Q: What does r2SCAN+rVV10 give for FeC₄O₄ in Ibam (remark: doubtful)?
A: The m_e* is 6.86 mₑ.

Q: What does r2SCAN+D3(BJ) give for YOI in R-3m (-1.2% biaxial strain in the (0001) plane)?
A: The m_e* is 1.23 mₑ.

Q: What does PBEsol+D3(BJ) give for Mg₆Cd₂Zn₄Te₃Se₉ in Pm?
A: The m_e* is 0.11 mₑ.

Q: What does HSE06+D3(BJ) give for C5H5NO3S in P21/c (at 6 GPa)?
A: The m_e* is 1.49 mₑ.

Task: estimate the GGA-PBEsol result for Pb3MgS4 in P4/mmm (+2% biaxial strain in the (001) plane) (remark: doubtful: the gap is so narrow that the bands may be inverted).
Answer: m_e* 0.14 mₑ

Task: estimate the SCAN+rVV10 result for C7H6N2 in P21 (at 1.5 GPa).
Answer: m_e* 2.73 mₑ

Q: What does BLYP give for Sr₂Pb₂Mg₂P₂BiSb in Cm (remark: doubtful)?
A: The m_e* is 0.41 mₑ.

Q: What does mBEEF give for zinc-blende MgSe in F-43m (+1.12% shear strain between [001] and [110])?
A: The m_e* is 0.24 mₑ.

Task: estimate the r2SCAN+rVV10 result for Ge₄SeF₆ in R3.
Answer: m_e* 0.84 mₑ

Q: What does N12 give for C2H8ClN in C2/m?
A: The m_e* is 1.02 mₑ.

Q: What does DFT-LDA give for Mg₄HgPbSe₄Te₂ in Cm (biaxial ε_∥ = -3%, (010) plane)?
A: The m_e* is 0.19 mₑ.

Q: What does GLLB-SC give for Mg₄SiGe₃P₂As₆ in P1 ([001] axis strained uniaxially by +1.5%)?
A: The m_e* is 0.64 mₑ.

Task: estimate the HSE result for GaBN₂ in P3m1 (biaxial ε_∥ = -2%, (0001) plane) (remark: doubtful).
Answer: m_e* 0.42 mₑ

Task: estimate the GGA-PBEsol result for Sr₃Pb₂O₇ in I4/mmm.
Answer: m_e* 0.29 mₑ

Q: What does GGA-PBEsol give for ScPb₂TaO₆ in P4/mmm (external pressure of 8 GPa) (remark: doubtful)?
A: The m_e* is 0.42 mₑ.

Task: estimate the r²SCAN result for MgZnSe2 in R3m (+2.4% biaxial strain in the (10-10) plane).
Answer: m_e* 0.16 mₑ

Task: estimate the GGA-PBEsol result for Ag₂O₃ in Fdd2.
Answer: m_e* 0.90 mₑ

Q: What does r²SCAN give for YBrClI in P1̄ (remark: doubtful)?
A: The m_e* is 1.48 mₑ.

Task: estimate the GGA-PBEsol result for La₂NiHgO₆ in R3̄.
Answer: m_e* 2.29 mₑ

Task: estimate the GLLB-SC result for Zr2N2O in I4/mmm (+3% biaxial strain in the (100) plane, other dimensions held) (remark: doubtful).
Answer: m_e* 0.46 mₑ

Task: estimate the r²SCAN result for MgHCl in P6₃/mmc (biaxial ε_∥ = +1.5%, (112̄0) plane).
Answer: m_e* 0.43 mₑ

Task: estimate the GGA-PBEsol result for Y₂Si₂O₇ in P2₁/m.
Answer: m_e* 0.47 mₑ

Task: estimate the r2SCAN-L result for CaLiSeF in P4/nmm.
Answer: m_e* 0.47 mₑ

Q: What does r2SCAN+D3(BJ) give for trippkeite (CuAs₂O₄) (remark: doubtful)?
A: The m_e* is 2.86 mₑ.

Q: What does DFT-LDA give for ordered Cs₁.₅Rb₀.₅Se in Fmmm?
A: The m_e* is 0.41 mₑ.

Task: estimate the MVS result for C₁₄H₁₆N₂S₆ in P1̄ (external pressure of 4 GPa).
Answer: m_e* 1.34 mₑ

Q: What does r²SCAN give for ScGa₂BN₄ in R3m (lattice fixed to that of ScAl₂BN₄)?
A: The m_e* is 0.28 mₑ.

Task: estimate the r²SCAN result for MgZn₄S₃Te₂ in R3m.
Answer: m_e* 0.18 mₑ

Task: estimate the HLE17 result for ordered SnSe₀.₇₅Te₀.₂₅ in Pm.
Answer: m_e* 0.25 mₑ

Q: What does GGA-PBEsol give for GeTiO₄ in C2 (remark: doubtful)?
A: The m_e* is 3.35 mₑ.

Q: What does WC give for Al₆N₅P in R3?
A: The m_e* is 0.27 mₑ.

Task: estimate the GGA-PBEsol result for BaSrTi₂Sn₄O₁₂ in I4mm (+2% biaxial strain parallel to (001), zero out-of-plane strain) (remark: doubtful).
Answer: m_e* 0.78 mₑ